r²SCAN run on monoclinic Co2AuAgSn4 in C2/m finished: formation energy = 0.0 eV per atom
mBEEF run on tetragonal V4Pt5Pd in P4/mmm finished: formation energy = -0.6 eV per atom
MACE-MPA-0 (machine-learned potential) run on Pt3RhAl4 in Im-3m finished: formation energy = -1.0 eV per atom
GAM run on tetragonal Hf5RuRh4 in P4/mmm (remark: doubtful: it includes the strain energy of another functional's geometry) finished: formation energy = -0.8 eV per atom